Simulation summary

Crystal, Space group, Functional, Remark, Formation energy [eV/atom]
Sn2GeSi, P-4m2, GGA-PBEsol, -, 0.09
SrAgAl6, P4/mmm, HSE, doubtful: it includes the strain energy of another functional's geometry, -0.17